Computed values

Task: estimate the transition-state theory with Eckart tunneling on ωB97M-V//ωB97X-D3(BJ) result for the gas-phase ligand exchange PtCl2(CO)2 + SiH2I2 → PtClI(CO)2 + SiH2ClI (remark: not checked against measurements).
Answer: decadic logarithm of the fraction of reactive collisions in the infinite-pressure limit at 100 °C -16.1, decadic logarithm of the fraction of reactive collisions in the infinite-pressure limit at 200 °C -13.9, decadic logarithm of the fraction of reactive collisions in the infinite-pressure limit at 300 °C -12.5 and decadic logarithm of the fraction of reactive collisions in the infinite-pressure limit at 400 °C -11.5

Q: What does HSE give for the Fe<sub>Zn</sub> defect in zinc oxide (ZnO) (defect charge +1, electron spin 5/2, point symmetry close to C_3v)?
A: The sum of Fe atomic spin populations is 4.21 electrons, the sum of O atomic spin populations is 0.73 electrons and the sum of Zn atomic spin populations is 0.06 electrons.

Q: What does r2SCAN with a full core hole give for an O atom (neighbours Ga at 1.93 Å (which has 4 O), Zn at 1.94 Å (3 O), Zn at 2.00 Å (4 O), Zn at 2.16 Å (4 O); 2.61 Å from the defect) at an O vacancy (charge +2; the missing O was bonded to 2 In and 2 Zn; nearest metals Zn at 2.3 Å, In at 2.5 Å, Zn at 2.6 Å, In at 3.1 Å and In at 3.3 Å) in amorphous indium gallium zinc oxide with an atomic ratio of In:Ga:Zn = 4:2:3 (1 eV line broadening, absolute energy scale set by the measured peak of ZnO) (remark: not checked against measurements; a learned potential made the glass)?
A: The O K-edge absorption cross section at the 1st of 3 peaks is 1.32 Mb, the X-ray absorption cross-section σ at the 2nd of 3 O K-edge peaks is 0.78 Mb and the O K-edge XAS peak height (absolute cross section, 3rd of 3 peaks) is 0.57 Mb.

Q: What does B2GP-PLYP-D3(BJ)//ωB97X-D3(BJ) give for gaseous SiMe(OH) (name: hydroxo(methyl)silicon) (remark: not checked against measurements)?
A: The vertical ionization energy is 8.46 eV and the adiabatic ionisation potential (AIP) is 8.06 eV.

Q: What does PBEsol on r2SCAN+rVV10 geometries give for TiO<sub>2</sub> in the rutile structure with Mg on 2 of the Ti sites and vacancies on 2 of the O sites in 8 formula units (lowest-energy arrangement identified, zero stress, space group P1, ideal rutile cell setting with a ≤ b) (remark: not checked against measurements; the rutile cell is probably only metastable)?
A: The average a-axis dynamical effective charge of titanium is 4.98 e, the bb component of the Born effective charge tensor averaged over Ti sites is 5.18 e, the average dynamical effective charge of titanium in the c direction is 5.17 e, the average a-axis dynamical effective charge of magnesium is 2.03 e, the bb component of the Born effective charge tensor averaged over Mg sites is 2.08 e and the average dynamical effective charge of magnesium in the c direction is 2.59 e.

Task: estimate the one-shot HSE06 on r2SCAN+rVV10 orbitals and geometries result for an unsupported 6-cation-layer Hf<sub>0.5</sub>Zr<sub>0.5</sub>O<sub>2</sub> (001) slab cleaved from the tetragonal P42/nmc phase (indexed with a = 3.6 Å, b = 3.6 Å, c = 5.2 Å, alternating Hf/Zr planes, -3% in-plane biaxial strain, unpassivated) (remark: not checked against measurements; the k-mesh can miss a band edge).
Answer: mean ionization potential (IP) of the top and bottom surfaces 8.78 eV, E<sub>ea</sub> averaged over the two sides 3.18 eV and calculated bandgap energy (counting any surface states) 5.61 eV

Q: What does rev-vdW-DF2 give for the band of the antisymmetric deformation of NH3 bonded to Al (mixed with the scissor of NH2 bonded to Al; 7 modes per cell) on AlN(0001), with NH2 on three in four of the top Al atoms and NH3 on the rest (1.0 nm² cell) (remark: not checked against measurements; the slab has an unscreened polarization field)?
A: The absolute IR intensity A per cell (E-field perpendicular to the surface) is 23 km/mol.

Task: estimate the r2SCAN-D4//PBE0-D3(BJ) result for the gas-phase reaction cyclo[C(CH3)(SiH3)CHCHCHCH] → cyclo[C(CH2)CHCHCHCH] + SiH4 (remark: the same calculation in ωB97M-V missed its lab check on main-group barriers).
Answer: enthalpy barrier at 298 K for one step 275.9 kJ/mol

Q: What does rev-vdW-DF2 on r2SCAN+rVV10 geometries give for W adatom on free-standing DV-graphene with 4 rim C atoms exchanged for N (remark: the same calculation in r2SCAN+rVV10 missed its lab check)?
A: The E<sub>bind</sub> at the most favourable binding site, free-atom reference, positive when bound is 7.87 eV, the energy at the top of the pass-through barrier, relative to the atom far from the sheet is -7.31 eV, the energy at the most stable site relative to an adatom on the pristine sheet is -7.19 eV and the ΔE<sub>TS</sub> for passing through the sheet (ref. adatom on pristine sheet) is -6.63 eV.

Q: What does ωB97M-V//r2SCAN+rVV10 give for the reaction O-[C4H12NSi]* + Hf(OtBu)4 → O-Hf(OtBu)3* + [C4H12NSi]OtBu (Hf(OtBu)4 = tetrakis(tert-butoxo)hafnium) at a full inhibitor layer of bis(dimethylamino)dimethylsilane (bound by SiMe2(NMe2)2 + H* → SiC4H12N* + C2H7N; 2.1 per nm²), less one molecule per cell, on amorphous SiO<sub>2</sub> film surface with an areal OH density of 4.1/nm² (slab cell with a surface area of 1.45 nm²) (remark: not checked against measurements; from a constrained structure, not a true saddle; one patch of a glass that a learned potential made; the reference layer relaxed to a lower form; the slab has a lower form)?
A: The ΔE<sub>TS</sub> (vs. separated reactants) is 0.52 eV.

Task: estimate the RPBE//r2SCAN+rVV10 result for the reaction Hf(NMe2)2* + 2 Cl* → Hf vacancy + HfCl2(NMe2)2(g) at a top Hf atom (originally bonded to 4 O and 3 Cl) on chlorinated monoclinic HfO2(-111), with 9.2 Cl per nm² (1.31 nm² cell) (remark: not checked against measurements; includes the strain of a crowded layer; may include a rearrangement of the surface).
Answer: etch product desorption energy -0.82 eV

Q: What does HSE give for the Ge<sub>In</sub> defect in indium phosphide (InP) (q = +1)?
A: The Ge self-force constant (same in all directions) is 11.7 eV/Å².

Q: What does PBEsol ΔSCF on r2SCAN geometries give for the Sn<sub>Mg</sub> defect in magnesium oxide (MgO) (charge +2, atom: Mg with 6 O at 2.04 to 2.16 Å, 3.1 Å from the defect) (remark: such values missed their lab check, which had only other elements; the frozen core may make Mg's shifts 10 to 20% too large)?
A: The ΔBE(Mg 2p) vs. defect-free bulk is 0.85 eV.

Q: What does a collision-limit estimate on PBE0-D3(BJ) give for the gas-phase reaction Si(OtBu)4 → Si(OtBu)3 + OtBu (remark: not checked against measurements)?
A: The upper bound on log10(k∞/s⁻¹) at 200 °C is -33.8, the upper bound on log10(k∞/s⁻¹) at 300 °C is -24.1 and the upper bound on log10(k∞/s⁻¹) at 400 °C is -17.3.

Task: estimate the LAK ΔSCF on r2SCAN geometries result for an O atom (bonded to 1 Al at 1.73 Å and 1 Ta at 1.85 Å with an angle of 129°; 1.9 Å into the amorphous Al2O3 from the electrode's outer plane) in a stack of amorphous Al<sub>2</sub>O<sub>3</sub> sandwiched between TaN(001) electrodes with 4.8 additional O atoms/nm² (remark: atoms' shifts narrowly missed their lab check; one small model of the interface; the stack has a lower, rebuilt form; the oxide's binding energies are probably too high).
Answer: O 1s BE (vs. E<sub>F</sub>, calibrated to one measured line) 530.57 eV

Q: What does transition-state theory on ωB97M-V//PBE0-D3(BJ) give for the gas-phase reaction Rh(MeCp)(CO)2 + H2 → RhH(CO)2 + MeCpH (remark: not checked against measurements; the saddle lies below the separated products; oxidative addition wasn't searched)?
A: The lg(k′/s⁻¹) at 200 °C and 100 Pa coreactant partial pressure, pseudo-first-order is -12.8, the lg(k′/s⁻¹) at 300 °C and 100 Pa coreactant partial pressure, pseudo-first-order is -9.9 and the lg(k′/s⁻¹) at 400 °C and 100 Pa coreactant partial pressure, pseudo-first-order is -7.8.